DFT-LDA run on La8Ge5Sb (I-4), neutral lanthanum monovacancy (9-fold site), 28-site supercell (remark: doubtful) finished: near-Fermi-level density of states (DOS, window half-width ≈ 0.4 eV) = 0.648 states/eV per atom
r²SCAN run on antiperovskite Sc3InN (Pm-3m) finished: near-Fermi-level density of states (DOS, window half-width ≈ 0.4 eV) = 0.462 states/eV per atom
r²SCAN run on K2SnTeO6 (R3) finished: calculated largest Eg near the Fermi energy = 3.327 eV, calculated HOMO-LUMO gap = 3.327 eV
GGA-PBEsol run on Ti6AuAs2 (P31m), neutral titanium-on-arsenic antisite, 27-atom host supercell, chemical potentials taken from the elemental phases finished: formation energy = 3.66 eV
PBEsol+D3 run on K4OBr2(100) surface (I4/mmm), t_film = 12.8 Å (remark: doubtful: it includes the strain energy of another functional's geometry) finished: E_surf = 0.37 J m⁻²
HSE06+D3(BJ) run on lanthanum iodide (Cmcm), sheet, 3L finished: calculated lowest direct bandgap = 2.778 eV
mBEEF run on C15b MgYNi4, neutral magnesium monovacancy, 24-atom host supercell, chemical potentials taken from the elemental phases (remark: doubtful: it includes the strain energy of another functional's geometry) finished: formation energy = 1.40 eV
optPBE-vdW run on ScPtAl(001) surface (Pnma), t_film = 7.5 Å finished: near-Fermi-level density of states (DOS, window half-width ≈ 0.2 eV) = 0.648 states/eV per atom